Computed values

interface of β-In0.25Al0.75GaO3 with β-Ga1.75Al0.25O3 grown on β-In0.25Al0.75GaO3(010) by a dielectric-dependent hybrid + spin-orbit coupling (remark: this method failed a lab check: barrier for holes) → band offset VBM(β-In0.25Al0.75GaO3) − VBM(β-Ga1.75Al0.25O3) -0.036 eV
interface of CaTi0.5Hf0.5O3 with SrGeO3 grown on SrTiO3(001) by a dielectric-dependent hybrid + spin-orbit coupling → band offset VBM(CaHf0.5Ti0.5O3) − VBM(SrGeO3) -0.204 eV, computed Eg(CaHf0.5Ti0.5O3) 4.915 eV, computed Eg(SrGeO3) 2.206 eV
KNbO3/SrHf0.75Ti0.25O3 on SrHf0.75Ti0.25O3(001) by a dielectric-dependent hybrid + spin-orbit coupling → band offset VBM(KNbO3) − VBM(SrHf0.75Ti0.25O3) 0.359 eV, computed Eg(KNbO3) 2.812 eV, computed Eg(SrHf0.75Ti0.25O3) 4.862 eV
CaHfO3/PbHf0.25Sn0.75O3 on PbHf0.25Sn0.75O3(001) by a dielectric-dependent hybrid + spin-orbit coupling → band offset VBM(CaHfO3) − VBM(PbHf0.25Sn0.75O3) -0.946 eV, computed Eg(CaHfO3) 6.550 eV, computed Eg(PbHf0.25Sn0.75O3) 3.796 eV
interface of PbGeO3 with AgSbO3 grown on PbGeO3(001) by a dielectric-dependent hybrid + spin-orbit coupling → band offset VBM(PbGeO3) − VBM(AgSbO3) 0.215 eV, computed Eg(PbGeO3) 0.824 eV, computed Eg(AgSbO3) 1.142 eV
interface of Ca0.5Ba0.5ZrO3 with BaZrO3 grown on Ca0.5Ba0.5ZrO3(001) by a dielectric-dependent hybrid + spin-orbit coupling → band offset VBM(Ba0.5Ca0.5ZrO3) − VBM(BaZrO3) -0.096 eV, computed Eg(Ba0.5Ca0.5ZrO3) 5.555 eV, computed Eg(BaZrO3) 5.284 eV
interface of CaZrO3 with Bi0.5La0.5ScO3 grown on Bi0.5La0.5ScO3(001) by a dielectric-dependent hybrid + spin-orbit coupling → band offset VBM(CaZrO3) − VBM(La0.5Bi0.5ScO3) -1.278 eV, computed Eg(CaZrO3) 6.110 eV, computed Eg(La0.5Bi0.5ScO3) 3.841 eV
interface of Zn0.9375Hg0.0625Te with Ga0.125In0.875As grown on GaSb(110) by HSE06 + spin-orbit coupling → band offset VBM(Hg0.0625Zn0.9375Te) − VBM(In0.875Ga0.125As) -0.092 eV, computed Eg(Hg0.0625Zn0.9375Te) 1.774 eV, computed Eg(In0.875Ga0.125As) 0.177 eV
β-Al0.75In0.5Ga0.75O3/β-Al0.25Ga1.75O3 on β-Ga2O3(010) by a dielectric-dependent hybrid + spin-orbit coupling (remark: this method failed a lab check: barrier for holes) → band offset VBM(β-Al0.75In0.5Ga0.75O3) − VBM(β-Al0.25Ga1.75O3) 0.016 eV
BiAl0.75Sc0.25O3/CaTiO3 on BiAl0.75Sc0.25O3(001) by a dielectric-dependent hybrid + spin-orbit coupling → band offset VBM(BiAl0.75Sc0.25O3) − VBM(CaTiO3) 0.969 eV, computed Eg(BiAl0.75Sc0.25O3) 3.084 eV, computed Eg(CaTiO3) 3.901 eV
interface of Mg0.1875Cd0.8125Se with InSb0.3125As0.6875 grown on InAs(110) by HSE06 + spin-orbit coupling → band offset VBM(Cd0.8125Mg0.1875Se) − VBM(InAs0.6875Sb0.3125) -1.407 eV, computed Eg(Cd0.8125Mg0.1875Se) 1.739 eV, computed Eg(InAs0.6875Sb0.3125) 0.079 eV
interface of Mg0.9375Zn0.0625S with Ge grown on GaAs(110) by HSE06 + spin-orbit coupling → band offset VBM(Zn0.0625Mg0.9375S) − VBM(Ge) -3.188 eV, computed Eg(Zn0.0625Mg0.9375S) 4.372 eV, computed Eg(Ge) 0.711 eV
interface of ZnO with Zn0.875Mg0.125O grown on GaN(10−10) by HSE06 + spin-orbit coupling (remark: this method failed a lab check: barrier for holes) → band offset VBM(ZnO) − VBM(Mg0.125Zn0.875O) 0.101 eV
interface of Ca0.5Ba0.5SnO3 with Pb0.5Sr0.5HfO3 grown on Ca0.5Ba0.5SnO3(001) by a dielectric-dependent hybrid + spin-orbit coupling → band offset VBM(Ba0.5Ca0.5SnO3) − VBM(Sr0.5Pb0.5HfO3) -1.577 eV, computed Eg(Ba0.5Ca0.5SnO3) 4.005 eV, computed Eg(Sr0.5Pb0.5HfO3) 4.159 eV
interface of In0.1875Al0.4375Ga0.375N with GaN grown on GaN(0001) by HSE06 + spin-orbit coupling (remark: this method failed a lab check: barrier for holes) → band offset VBM(In0.1875Al0.4375Ga0.375N) − VBM(GaN) -0.061 eV
BiSc0.5In0.5O3/Ca0.5Pb0.5Hf0.75Ti0.25O3 on BiSc0.5In0.5O3(001) by a dielectric-dependent hybrid + spin-orbit coupling → band offset VBM(BiSc0.5In0.5O3) − VBM(Ca0.5Pb0.5Hf0.75Ti0.25O3) -0.262 eV, computed Eg(BiSc0.5In0.5O3) 3.549 eV, computed Eg(Ca0.5Pb0.5Hf0.75Ti0.25O3) 3.345 eV
Sr0.5Pb0.5SnO3/Ba0.5Pb0.5Zr0.5Ge0.5O3 on NdScO3(001) by a dielectric-dependent hybrid + spin-orbit coupling → band offset VBM(Sr0.5Pb0.5SnO3) − VBM(Ba0.5Pb0.5Zr0.5Ge0.5O3) 0.094 eV, computed Eg(Sr0.5Pb0.5SnO3) 3.345 eV, computed Eg(Ba0.5Pb0.5Zr0.5Ge0.5O3) 4.425 eV
interface of CaSnO3 with PbHfO3 grown on NdScO3(001) by a dielectric-dependent hybrid + spin-orbit coupling → band offset VBM(CaSnO3) − VBM(PbHfO3) -1.472 eV, computed Eg(CaSnO3) 4.693 eV, computed Eg(PbHfO3) 3.099 eV
interface of PbHfO3 with SrSnO3 grown on PrScO3(001) by a dielectric-dependent hybrid + spin-orbit coupling → band offset VBM(PbHfO3) − VBM(SrSnO3) 1.415 eV, computed Eg(PbHfO3) 3.424 eV, computed Eg(SrSnO3) 4.331 eV
interface of PbSnO3 with Pb0.5Ca0.5HfO3 grown on PbSnO3(001) by a dielectric-dependent hybrid + spin-orbit coupling → band offset VBM(PbSnO3) − VBM(Ca0.5Pb0.5HfO3) -0.447 eV, computed Eg(PbSnO3) 3.003 eV, computed Eg(Ca0.5Pb0.5HfO3) 4.397 eV
interface of NaSbO3 with LaGa0.25Al0.75O3 grown on SrTiO3(001) by a dielectric-dependent hybrid + spin-orbit coupling → band offset VBM(NaSbO3) − VBM(LaAl0.75Ga0.25O3) -0.817 eV, computed Eg(NaSbO3) 3.315 eV, computed Eg(LaAl0.75Ga0.25O3) 5.483 eV
interface of Ag0.5K0.5NbO3 with LaIn0.25Al0.75O3 grown on Ag0.5K0.5NbO3(001) by a dielectric-dependent hybrid + spin-orbit coupling → band offset VBM(K0.5Ag0.5NbO3) − VBM(LaAl0.75In0.25O3) 0.380 eV, computed Eg(K0.5Ag0.5NbO3) 2.731 eV, computed Eg(LaAl0.75In0.25O3) 6.241 eV
interface of KSbO3 with KNbO3 grown on SrTiO3(001) by a dielectric-dependent hybrid + spin-orbit coupling → band offset VBM(KSbO3) − VBM(KNbO3) -0.371 eV, computed Eg(KSbO3) 1.436 eV, computed Eg(KNbO3) 2.983 eV
interface of KNbO3 with PbTi0.25Zr0.75O3 grown on KNbO3(001) by a dielectric-dependent hybrid + spin-orbit coupling → band offset VBM(KNbO3) − VBM(PbZr0.75Ti0.25O3) -0.948 eV, computed Eg(KNbO3) 2.889 eV, computed Eg(PbZr0.75Ti0.25O3) 2.939 eV
interface of KTaO3 with KNb0.75Ta0.25O3 grown on KNb0.75Ta0.25O3(001) by a dielectric-dependent hybrid + spin-orbit coupling → band offset VBM(KTaO3) − VBM(KTa0.25Nb0.75O3) -0.157 eV, computed Eg(KTaO3) 3.768 eV, computed Eg(KTa0.25Nb0.75O3) 3.019 eV
β-Al0.5Ga1.5O3/β-Al1.5Ga0.5O3 on β-Al0.5Ga1.5O3(−201) by a dielectric-dependent hybrid + spin-orbit coupling (remark: this method failed a lab check: barrier for holes) → band offset VBM(β-Al0.5Ga1.5O3) − VBM(β-Al1.5Ga0.5O3) 0.351 eV
interface of Zn0.9375Mg0.0625O with Zn0.625Mg0.375O grown on ZnO(0001) by HSE06 + spin-orbit coupling (remark: this method failed a lab check: barrier for holes) → band offset VBM(Mg0.0625Zn0.9375O) − VBM(Mg0.375Zn0.625O) 0.308 eV
interface of KSb0.5Ta0.5O3 with YIn0.25Ga0.75O3 grown on SrTiO3(001) by a dielectric-dependent hybrid + spin-orbit coupling → band offset VBM(KTa0.5Sb0.5O3) − VBM(YGa0.75In0.25O3) -0.312 eV, computed Eg(KTa0.5Sb0.5O3) 5.484 eV, computed Eg(YGa0.75In0.25O3) 5.743 eV
Ba0.5Ca0.5GeO3/SrHf0.5Ti0.5O3 on SrTiO3(001) by a dielectric-dependent hybrid + spin-orbit coupling → band offset VBM(Ba0.5Ca0.5GeO3) − VBM(SrHf0.5Ti0.5O3) 0.211 eV, computed Eg(Ba0.5Ca0.5GeO3) 2.129 eV, computed Eg(SrHf0.5Ti0.5O3) 4.808 eV
interface of Al0.6875In0.3125P with Ge0.875Si0.125 grown on Ge(110) by HSE06 + spin-orbit coupling → band offset VBM(In0.3125Al0.6875P) − VBM(Si0.125Ge0.875) -1.351 eV, computed Eg(In0.3125Al0.6875P) 2.173 eV, computed Eg(Si0.125Ge0.875) 0.767 eV
interface of β-Al0.5In0.25Ga1.25O3 with β-AlGaO3 grown on β-Ga2O3(001) by a dielectric-dependent hybrid + spin-orbit coupling (remark: this method failed a lab check: barrier for holes) → band offset VBM(β-Al0.5In0.25Ga1.25O3) − VBM(β-AlGaO3) 0.165 eV
interface of KSb0.5Nb0.5O3 with Bi0.5Y0.5ScO3 grown on SrTiO3(001) by a dielectric-dependent hybrid + spin-orbit coupling → band offset VBM(KNb0.5Sb0.5O3) − VBM(Y0.5Bi0.5ScO3) -1.460 eV, computed Eg(KNb0.5Sb0.5O3) 4.954 eV, computed Eg(Y0.5Bi0.5ScO3) 4.160 eV